Simulation summary

crystal	space group	system	method	remark	result	experimental value
rock-salt scandium nitride	Fm-3m	-	PET-OMAD-S (machine-learned potential)	-	shear modulus (Hill average) 164.0 GPa; Young's modulus (Hill average) 383.8 GPa; elastic constant C11 408.9 GPa; elastic constant C12 86.37 GPa; elastic constant C44 165.8 GPa; Poisson's ratio (Hill average) 0.170	-
In₄NPAs₂	Pm	-	DFT-PBE	doubtful	shear modulus (Hill average) 28.13 GPa; Young's modulus (Hill average) 73.03 GPa; Poisson's ratio (Hill average) 0.298; Vickers hardness (empirical estimate) 4.248 GPa; longitudinal speed of sound in a polycrystal 4.235 km/s; transverse speed of sound in a polycrystal 2.272 km/s	-
GaIn₃As₃P	Amm2	-	MACE-MPA-0 (machine-learned potential)	-	shear modulus (Hill average) 24.23 GPa; Young's modulus (Hill average) 63.82 GPa; Poisson's ratio (Hill average) 0.317; Vickers hardness (empirical estimate) 3.658 GPa; longitudinal speed of sound in a polycrystal 4.226 km/s; transverse speed of sound in a polycrystal 2.187 km/s	-
Al₃GaAs₃P	R3m	-	DFT (r2SCAN)	-	shear modulus (Hill average) 47.15 GPa; Young's modulus (Hill average) 118.0 GPa; elastic constant C11 150.5 GPa; elastic constant C12 48.29 GPa; elastic constant C13 38.22 GPa	-
GaBPSb	Pmm2	-	PET-OMAD-S (machine-learned potential)	doubtful: it relaxed to a cell whose proportions differ from the given one's by over 8%	shear modulus (Hill average) 34.47 GPa; Young's modulus (Hill average) 91.41 GPa	-
Al3As2Sb	P3m1	-	DFT-PBEsol	-	shear modulus (Hill average) 34.79 GPa; Young's modulus (Hill average) 88.40 GPa; elastic constant C11 116.3 GPa; elastic constant C12 40.10 GPa; elastic constant C13 34.50 GPa	-
anti-Ruddlesden–Popper Ca4As2O	I4/mmm	-	r²SCAN+rVV10	-	shear modulus (Hill average) 46.98 GPa; Young's modulus (Hill average) 113.3 GPa; elastic constant C11 143.0 GPa; elastic constant C12 22.75 GPa; elastic constant C13 30.71 GPa	-
rock-salt ZnO	Fm-3m	-	vdW-DF	-	shear modulus (Hill average) 78.19 GPa; Young's modulus (Hill average) 203.0 GPa; energy relative to the zinc blende structure 103.5 meV/atom	ZnO (hexagonal, P63mc): shear modulus 45 GPa (polycrystal, 293 K), Young's modulus 122 GPa (293 K, polycrystal average from single-crystal data)
Pd₂CoRh	C2/m	-	SevenNet-l3i5 (machine-learned potential)	-	shear modulus (Hill average) 66.61 GPa; Young's modulus (Hill average) 179.5 GPa; Poisson's ratio (Hill average) 0.348; longitudinal speed of sound in a polycrystal 5.122 km/s; transverse speed of sound in a polycrystal 2.475 km/s; elastic Debye temperature 341.2 K	-
YLi₂	Fd-3m	-	MACE-MPA-0 (machine-learned potential)	-	shear modulus (Hill average) 6.88 GPa; Young's modulus (Hill average) 17.93 GPa; elastic constant C11 21.71 GPa; elastic constant C12 11.89 GPa; elastic constant C44 8.63 GPa; Poisson's ratio (Hill average) 0.303	-
HfSi₂GeO₈	P2/m	-	MACE-MPA-0+D3(BJ) (machine-learned potential)	-	shear modulus (Hill average) 156.1 GPa; Young's modulus (Hill average) 389.6 GPa; Poisson's ratio (Hill average) 0.248; longitudinal speed of sound in a polycrystal 8.498 km/s; transverse speed of sound in a polycrystal 4.920 km/s; elastic Debye temperature 772.0 K	-
PbGe3	P-4m2	-	SevenNet-l3i5 (machine-learned potential)	-	shear modulus (Hill average) 13.75 GPa; Young's modulus (Hill average) 37.79 GPa; elastic constant C11 66.18 GPa; elastic constant C12 38.90 GPa; elastic constant C13 41.82 GPa; elastic constant C33 73.37 GPa	-
Cd₂TaScAs₂	F222	-	PET-OMAD-S (machine-learned potential)	-	shear modulus (Hill average) 36.95 GPa; Young's modulus (Hill average) 99.49 GPa; Poisson's ratio (Hill average) 0.346; longitudinal speed of sound in a polycrystal 4.176 km/s; transverse speed of sound in a polycrystal 2.025 km/s; elastic Debye temperature 256.4 K	-
ilmenite-type MgGeO3	R-3	-	rigid-ion Morse (force field)	-	shear modulus (Hill average) 91.36 GPa; Young's modulus (Hill average) 235.9 GPa; elastic constant C11 379.2 GPa; elastic constant C12 145.9 GPa; elastic constant C13 89.97 GPa; elastic constant C33 304.3 GPa	-
SnPbBa₂F₈	P4mm	-	PET-MAD-S 1.6+D3(BJ) (machine-learned potential)	-	shear modulus (Hill average) 20.32 GPa; Young's modulus (Hill average) 52.12 GPa; elastic constant C11 108.2 GPa; elastic constant C12 -0.64 GPa; elastic constant C13 29.95 GPa; elastic constant C33 42.02 GPa	-
Nb₂TiN₃	P4/mmm	-	PET-OMat-S (machine-learned potential)	-	shear modulus (Hill average) 102.1 GPa; Young's modulus (Hill average) 272.6 GPa; elastic constant C11 421.1 GPa; elastic constant C12 273.1 GPa; elastic constant C13 140.4 GPa; elastic constant C33 523.0 GPa	-
AlB2-type tungsten diboride	-	-	PET-OMAD-S (machine-learned potential)	-	shear modulus (Hill average) 147.1 GPa; Young's modulus (Hill average) 380.4 GPa; elastic constant C11 573.6 GPa; elastic constant C12 150.2 GPa; elastic constant C13 236.7 GPa; elastic constant C33 384.7 GPa	-
AlGaTe₃	C2/m	-	PET-MAD-S 1.6 (machine-learned potential)	-	shear modulus (Hill average) 21.59 GPa; Young's modulus (Hill average) 56.26 GPa; Poisson's ratio (Hill average) 0.303; longitudinal speed of sound in a polycrystal 3.736 km/s; transverse speed of sound in a polycrystal 1.986 km/s; elastic Debye temperature 214.8 K	-
MoZr₄N₅	R-3m	-	MACE-MPA-0 (machine-learned potential)	-	shear modulus (Hill average) 100.5 GPa; Young's modulus (Hill average) 264.4 GPa; elastic constant C11 375.6 GPa; elastic constant C12 170.8 GPa; elastic constant C13 184.2 GPa; elastic constant C33 319.4 GPa	-
Ni₃PdSi₄	Pm	-	GFN1-xTB (tight binding)	doubtful: it relaxed to a cell whose proportions differ from the given one's by over 8%	shear modulus (Hill average) 28.24 GPa; Young's modulus (Hill average) 77.50 GPa	-
GaInSb₂	P3m1	-	PET-OMat-S (machine-learned potential)	-	shear modulus (Hill average) 20.90 GPa; Young's modulus (Hill average) 53.17 GPa; elastic constant C11 68.31 GPa; elastic constant C12 27.70 GPa; elastic constant C13 19.07 GPa; elastic constant C33 81.36 GPa	-
half-Heusler RuVSb	F-43m	-	LDA+SOC	-	shear modulus (Hill average) 50.12 GPa; Young's modulus (Hill average) 138.1 GPa; elastic constant C11 264.6 GPa; elastic constant C12 151.1 GPa; elastic constant C44 46.11 GPa; Poisson's ratio (Hill average) 0.378	-
NiIrRu₂	Pmm2	-	PET-OMat-S (machine-learned potential)	-	shear modulus (Hill average) 128.9 GPa; Young's modulus (Hill average) 336.0 GPa; Poisson's ratio (Hill average) 0.303; longitudinal speed of sound in a polycrystal 5.693 km/s; transverse speed of sound in a polycrystal 3.025 km/s; elastic Debye temperature 424.2 K	-
diamond-cubic germanium	-	-	DFT (r2SCAN)	-	shear modulus (Hill average) 54.11 GPa; Young's modulus (Hill average) 129.4 GPa; elastic constant C11 125.3 GPa; elastic constant C12 43.85 GPa; elastic constant C44 65.42 GPa	shear modulus 56.4 GPa (isotropic-solid value), Young's modulus 132 GPa, C11 129 GPa (diamond), C12 47.9 GPa (diamond, single crystal), C44 67 GPa (single crystal, 293 K, ultrasonic)
Zn₂Ge₂N₃Cl₃	R3	-	PET-OMAD-S (machine-learned potential)	-	shear modulus (Hill average) 33.87 GPa; Young's modulus (Hill average) 91.46 GPa; elastic constant C11 252.3 GPa; elastic constant C12 93.85 GPa; elastic constant C13 29.86 GPa; elastic constant C33 153.9 GPa	-
rock-salt GeS	Fm-3m	at 2 GPa	DFT-PBEsol	-	shear modulus (Hill average) 57.25 GPa; Young's modulus (Hill average) 139.0 GPa; elastic constant C11 225.4 GPa; elastic constant C12 8.91 GPa; elastic constant C44 36.29 GPa	-
InScN₂	P4/mmm	-	DFT-PBEsol	-	shear modulus (Hill average) 122.3 GPa; Young's modulus (Hill average) 303.7 GPa; elastic constant C11 385.3 GPa; elastic constant C12 84.66 GPa; elastic constant C13 127.6 GPa	-
Ni₃Co₃Fe₂	P-4m2	-	PET-OMat-S (machine-learned potential)	-	shear modulus (Hill average) 87.08 GPa; Young's modulus (Hill average) 224.1 GPa; elastic constant C11 235.6 GPa; elastic constant C12 135.5 GPa; elastic constant C13 149.3 GPa; elastic constant C33 237.7 GPa	-
LiSbSe₂	R-3m	-	PET-MAD-S 1.6 (machine-learned potential)	-	shear modulus (Hill average) 24.41 GPa; Young's modulus (Hill average) 60.50 GPa; elastic constant C11 79.26 GPa; elastic constant C12 22.80 GPa; elastic constant C13 21.09 GPa; elastic constant C33 62.16 GPa	-
PbCo₄Fe₂Si	R-3m	-	MACE-MPA-0 (machine-learned potential)	-	shear modulus (Hill average) 64.36 GPa; Young's modulus (Hill average) 171.8 GPa; elastic constant C11 318.4 GPa; elastic constant C12 130.7 GPa; elastic constant C13 121.4 GPa; elastic constant C33 209.0 GPa	-
ZrTiSn2S8	C2/m	-	PET-OMAD-S (machine-learned potential)	-	shear modulus (Hill average) 24.94 GPa; Young's modulus (Hill average) 61.60 GPa; Poisson's ratio (Hill average) 0.235; longitudinal speed of sound in a polycrystal 4.250 km/s; transverse speed of sound in a polycrystal 2.502 km/s; elastic Debye temperature 294.7 K	-
Al₂InP₃	P3m1	-	GFN1-xTB (tight binding)	-	shear modulus (Hill average) 31.19 GPa; Young's modulus (Hill average) 81.39 GPa; elastic constant C11 114.8 GPa; elastic constant C12 48.01 GPa; elastic constant C13 42.66 GPa; elastic constant C33 129.1 GPa	-